the reaction CH3OH* + Cl* → CH3O* + HCl* on Rh(211) precovered with 5.6 Cl per nm², 1.07 nm² cell / harmonic transition-state theory on rev-vdW-DF2 (remark: this method missed its lab check on clean surfaces' barriers) / base-10 logarithm of the per-site forward rate constant in s⁻¹ at 200 °C and unit coverages: 2.5 / base-10 logarithm of the per-site forward rate constant in s⁻¹ at 300 °C and unit coverages: 4.3 / base-10 logarithm of the per-site forward rate constant in s⁻¹ at 400 °C and unit coverages: 5.5 / log10 of the reverse reaction rate per site in s⁻¹ at unit coverages and 300 °C: 11.3
elementary step CH₃C(CH)CH₃* → CH₃C(C)CH₃* + H* on D0₂₃-type ZrAl₃(110) with Al termination / harmonic transition-state theory on rev-vdW-DF2 (remark: this method missed its lab check on barriers) / base-10 logarithm of the forward reaction rate constant in s⁻¹ at 200 °C: 5.3 / base-10 logarithm of the forward reaction rate constant in s⁻¹ at 300 °C: 6.6 / base-10 logarithm of the forward reaction rate constant in s⁻¹ at 400 °C: 7.5 / log10 of the reverse reaction rate per site in s⁻¹ at unit coverages and 300 °C: 8.5
reaction Ru(CH2CHCHCH2)(PhEt)* → Ru(PhEt)* + CH2CHCHCH2* on Ru(10-15) precovered with 5.9 O per nm², 1.69 nm² cell, PhEt: ethylbenzene / harmonic transition-state theory on rev-vdW-DF2 (remark: this method missed its lab check on clean surfaces' barriers; the layer rearranges into a higher form than its reference, and a lower one may exist; the search may have missed a lower arrangement of the layer; may be too fast, as any rise to the separated fragments isn't counted) / base-10 logarithm of the forward reaction rate constant in s⁻¹ at 200 °C: 12.3 / base-10 logarithm of the forward reaction rate constant in s⁻¹ at 300 °C: 12.4 / base-10 logarithm of the forward reaction rate constant in s⁻¹ at 400 °C: 12.5 / log10 of the reactive sticking probability at 300 °C, assuming no blocking by the layer: 0.0
elementary step MoOF₄* → MoOF₃* + F* on CO-covered Mo(110) with 10.7 preadsorbed CO per nm², supercell area of 1.12 nm² / harmonic transition-state theory on RPBE//rev-vdW-DF2 (remark: a ligand has nearly left the adsorbed molecule; may be too fast, as any rise to the separated fragments isn't counted; the reactant is unbound in this method, so this means little) / base-10 logarithm of the forward reaction rate constant in s⁻¹ at 200 °C: 8.6 / base-10 logarithm of the forward reaction rate constant in s⁻¹ at 300 °C: 9.3 / base-10 logarithm of the forward reaction rate constant in s⁻¹ at 400 °C: 9.8
reaction TiI₄* → TiI₃* + I* on Al-terminated Al₃Ti(110) precovered with 3.6 CH₃CH(CH₂)CH₃ per nm², supercell area of 1.4 nm² / harmonic transition-state theory on optB88-vdW//rev-vdW-DF2 (remark: the same calculation in rev-vdW-DF2 missed its lab check on clean surfaces' barriers; it may split as it lands; may be too fast, as any rise to the separated fragments isn't counted) / base-10 logarithm of the forward reaction rate constant in s⁻¹ at 200 °C: 2.3 / base-10 logarithm of the forward reaction rate constant in s⁻¹ at 300 °C: 4.1 / base-10 logarithm of the forward reaction rate constant in s⁻¹ at 400 °C: 5.3
reaction NbCl₅* → NbCl₄* + Cl* on Si-terminated NbSi₂(101̄2) precovered with 3.3 N(CH₃)₂ per nm², supercell area of 1.53 nm² / harmonic transition-state theory on rev-vdW-DF2 (remark: this method missed its lab check on clean surfaces' barriers; the layer rearranges into a higher form than its reference, and a lower one may exist; the saddle has no imaginary mode on a rigid slab; the surface itself rearranges; the search may have missed a lower arrangement of the layer; may be too fast, as any rise to the separated fragments isn't counted) / base-10 logarithm of the forward reaction rate constant in s⁻¹ at 200 °C: 10.8 / base-10 logarithm of the forward reaction rate constant in s⁻¹ at 300 °C: 11.1 / base-10 logarithm of the forward reaction rate constant in s⁻¹ at 400 °C: 11.3
reaction Ru(cyclo[C(CHCH3)CHCHCHCH])* → Ru* + cyclo[C(CHCH3)CHCHCHCH]* on Ru/Si-terminated CsCl-type RuSi(110) precovered with 12.3 Si per nm², supercell area of 0.97 nm² / harmonic transition-state theory on RPBE//rev-vdW-DF2 (remark: the surface itself rearranges) / base-10 logarithm of the forward reaction rate constant in s⁻¹ at 200 °C: 3.4 / base-10 logarithm of the forward reaction rate constant in s⁻¹ at 300 °C: 5.3 / base-10 logarithm of the forward reaction rate constant in s⁻¹ at 400 °C: 6.6 / log10 of the reverse reaction rate per site in s⁻¹ at unit coverages and 300 °C: 4.8
elementary step CoH(PF₃)₄* ⟶ CoH(PF₃)₃* + PF₃* on CoSi₂(111) (Si termination) precovered with 2.7 N(CH₃)₂/nm², supercell area of 1.49 nm² / harmonic transition-state theory on optB88-vdW//rev-vdW-DF2 (remark: the same calculation in rev-vdW-DF2 missed its lab check on clean surfaces' barriers; may be too fast, as any rise to the separated fragments isn't counted) / base-10 logarithm of the forward reaction rate constant in s⁻¹ at 200 °C: 1.2 / base-10 logarithm of the forward reaction rate constant in s⁻¹ at 300 °C: 3.3 / base-10 logarithm of the forward reaction rate constant in s⁻¹ at 400 °C: 4.8 / log10 of the reactive sticking probability at 300 °C, assuming no blocking by the layer: -4.6
the reaction Cu(P(CH3)3)(acac)* → Cu(P(CH3)3)* + acac* on Al-terminated θ-CuAl2(001) precovered with 21.9 Cu per nm², 1.83 nm² cell, acac: acetylacetonate / harmonic transition-state theory on optB88-vdW//rev-vdW-DF2 (remark: the same calculation in rev-vdW-DF2 missed its lab check on clean surfaces' barriers; the surface itself rearranges; a bond is so stretched that an adsorbate may be little more than its pieces; the layer rearranges into a lower form than its reference; an adsorbed state may be short-lived; it may split as it lands; the saddle has no imaginary mode on a rigid slab; counts from the reactant's rearranged layer; the layer is metastable; may be too fast, as any rise to the separated fragments isn't counted) / base-10 logarithm of the forward reaction rate constant in s⁻¹ at 200 °C: 8.3 / base-10 logarithm of the forward reaction rate constant in s⁻¹ at 300 °C: 9.0 / base-10 logarithm of the forward reaction rate constant in s⁻¹ at 400 °C: 9.5
the reaction BH* → B* + H* on Ir(211) precovered with 14.6 F per nm², 1.09 nm² cell / harmonic transition-state theory on rev-vdW-DF2 (remark: this method missed its lab check on clean surfaces' barriers; the layer rearranges into a higher form than its reference, and a lower one may exist; the layer has a lower arrangement that the search missed; the layer rearranges into a lower form than its reference) / base-10 logarithm of the forward reaction rate constant in s⁻¹ at 200 °C: 6.4 / base-10 logarithm of the forward reaction rate constant in s⁻¹ at 300 °C: 7.6 / base-10 logarithm of the forward reaction rate constant in s⁻¹ at 400 °C: 8.5
reaction Ru(acac)2(CO)2* → Ru(CH3C(O)CC(CH3)O)(acac)(CO)2* + H* on Al-terminated RuAl(100) precovered with 1.9 acac per nm², 1.61 nm² cell, acac: acetylacetonate / harmonic transition-state theory on optB88-vdW//rev-vdW-DF2 (remark: the same calculation in rev-vdW-DF2 missed its lab check on clean surfaces' barriers; an adsorbed state may be short-lived; may be too fast, as any rise to the separated fragments isn't counted) / base-10 logarithm of the forward reaction rate constant in s⁻¹ at 200 °C: 6.7 / base-10 logarithm of the forward reaction rate constant in s⁻¹ at 300 °C: 7.7 / base-10 logarithm of the forward reaction rate constant in s⁻¹ at 400 °C: 8.4
reaction Ni(CH2CHCH2)(Cp)* → Ni(cyclo[CCHCHCHCH])(CH2CHCH2)* + H* on Ni-terminated δ-Ni2Si(100) (axes b < a < c) / harmonic transition-state theory on r²SCAN+rVV10//rev-vdW-DF2 (remark: the same calculation in rev-vdW-DF2 missed its lab check on barriers; an adsorbate's ring lies on the surface, and has nearly left its metal; close to its periodic image, so may depend on the cell's size; the barrier may be too low, as DFT didn't follow the whole path) / base-10 logarithm of the forward reaction rate constant in s⁻¹ at 200 °C: -0.2 / base-10 logarithm of the forward reaction rate constant in s⁻¹ at 300 °C: 2.2 / base-10 logarithm of the forward reaction rate constant in s⁻¹ at 400 °C: 3.9 / log10 of the reverse reaction rate per site in s⁻¹ at unit coverages and 300 °C: 1.8